First-principles data

Calculations on Ti2O(PO4)2 (C2/m) (temperature: 300, mass of: Ti, mass: 178.5) with Boltzmann equation in the hybrid HSE06, with Ti's mass set to 178.5 yield a relative coherence contribution to the lattice thermal conductivity at room temperature (BTE, HSE06, mass of one element modified) of 8.38 %, a 4ph share of the total scattering rate of heat-carrying phonons at room temperature (HSE06 phonon BTE, mass substitution on one element) of 13.2 %, a median mean free path for heat conduction at room temperature from the phonon Boltzmann equation with HSE06 and a modified mass for one element of 29.1 nm, an a-axis lattice thermal conductivity at room temperature (BTE, HSE06, atomic mass of one element modified) of 3.32 W m⁻¹ K⁻¹, a κph,b (300 K, HSE06 BTE, modified mass for one atomic species) of 7.62 W m⁻¹ K⁻¹ and a c-axis lattice thermal conductivity κl at room temperature from Boltzmann transport with the HSE06 hybrid functional and a modified mass for one element of 2.78 W m⁻¹ K⁻¹.

With HSE06+D3, we obtain for K2Na3SiP3 (Pnma) a calculated band-gap energy of 1.54 eV.

With HSE06, with r2SCAN's spin-orbit correction, we obtain for Sr4CaO5 (I4/m) (wavelength: 266, thickness: 2000, diameter: 50, bias: 3, gap: HSE06, bands: semilocal) a calculated energy gap of the photodiode's absorbing layer of 4.87 eV.

Calculations on cubic CaCu₆O₈ (Fm3̄m) (temperature: 300) with Boltzmann equation in r2SCAN+U (remark: without scattering by electrons or spins; metallic, and in good metals electrons carry most of the heat; the lattice part leaves out scattering by electrons, so may be too high) yield an isotropically averaged lattice contribution to the thermal conductivity at room temperature (DFT+U, r2SCAN functional) of 20.13 W m⁻¹ K⁻¹, a lattice thermal conductivity along the least conductive direction at room temperature (BTE, r2SCAN+U) of 20.13 W m⁻¹ K⁻¹ and a κ_lat anisotropy ratio (max/min) at room temperature from BTE calculations using r2SCAN with a Hubbard U correction of 1.00.